DFT results

At the vdW-DF-cx level, the (112̄0) surface plane of ordered AlP₀.₅As₀.₅ (space group #160) (3.9 Å thick film) (remark: doubtful: it includes the strain energy of another functional's geometry) shows an E_surf of 0.88 J/m².
According to DFT-LDA, the (112̄0) surface plane of CdPb (space group #166) (8.5 Å thick film) (remark: doubtful: it includes the strain energy of another functional's geometry) has an E_surf of 0.57 J/m².
According to revTPSS, the (110) surface plane of sodium nitrite (NaNO₂) (space group #44) (14.8 Å thick film) (remark: doubtful: it includes the strain energy of another functional's geometry) has an E_surf of 0.08 J/m².
According to PET-OMAD-S (machine-learned potential), the (010) surface plane of Te₂GeO₆ (space group #14) (6.9 Å thick film) has an E_surf of 0.36 J/m².